- cubic GaAs, vacancy–Si defect pair (VAs–SiAs), charge -1, spin 1/2, about C1 symmetry, nucleus: As with 4 Ga at 2.44 to 2.48 Å, 2.48 Å from the atom with the most spin: PBEsol on HSE06 geometries (remark: this charge is never the stable one) C_Q(⁷⁵As) 30.3 MHz, net unpaired spin inside the atomic Voronoi polyhedron 0.057 electrons